First-principles data

r²SCAN+rVV10 run on TaNb7C4N4 [C2], +1.6% biaxial strain in the (001) plane finished: electronic density of states near the Fermi level (within about 0.4 eV) = 0.530 states/eV per atom
DFT (r2SCAN) run on Cu3Al2S6 [R3] finished: electronic density of states near the Fermi level (within about 0.4 eV) = 0.528 states/eV per atom
DFT (PBE) run on FePt3Ni2 [Pmmm], +1.5% biaxial strain in the (001) plane, other dimensions held finished: electronic density of states near the Fermi level (within about 0.4 eV) = 1.243 states/eV per atom, spin polarization ratio near the Fermi energy = -44.58 %, maximum atom-resolved spin moment = 3.058 Bohr magnetons, E(ε) − E(0) = 8.855 meV/atom, ⟨σ∥⟩ (tension positive) = 6.749 GPa
DFT (PBEsol) run on Ta4W4SiCN4 [C222], on the lattice of Ta4Nb4SiCN4 finished: electronic density of states near the Fermi level (within about 0.4 eV) = 0.487 states/eV per atom
DFT (PBEsol) run on ZrTaC2 [R-3m] finished: electronic density of states near the Fermi level (within about 0.4 eV) = 0.274 states/eV per atom, energy relative to the P-3m1 ordering = -45.50 meV/atom
DFT (PBE) run on HfNb6N7 [R-3m] finished: electronic density of states near the Fermi level (within about 0.4 eV) = 0.444 states/eV per atom
DFT (PBE) run on ordered PtS0.5Se1.5 [P-3m1], P-3m1 order with 12% unlike pairs finished: electronic density of states near the Fermi level (within about 0.4 eV) = 0.228 states/eV per atom
DFT (PBE) run on In5GaBi6 [P-4m2], +1.5% biaxial strain in the (100) plane (remark: doubtful) finished: electronic density of states near the Fermi level (within about 0.4 eV) = 0.271 states/eV per atom